First-principles data

When the (10-10) surface of Mo2GaN [P63/mmc] is calculated with DFT-PBEsol, the surface energy γ is 1.44 J/m2.
We ran DFT-r2SCAN on a (101)-oriented surface of O7 Pb1 Sm2 Zr1 [Imma, No. 74] (remark: may be polar) and found that its surface energy γ is 1.08 J/m2.
We ran r2SCAN+D4 on a (11-20)-oriented surface of Ge1 H2 Si4 [P3m1, No. 156] and found that its surface energy γ is 1.34 J/m2.
We ran DFT-r2SCAN on a (01-1)-oriented surface of La2 Mg2 O12 Sb1 Sr2 Ta1 [P1, No. 1] and found that its surface energy γ is 1.44 J/m2.